PET-OMAD-S (machine-learned potential) predicts that monoclinic AlGaNAs [Pm] has an energy relative to the Cm order with 67% unlike pairs of -27.32 meV/atom.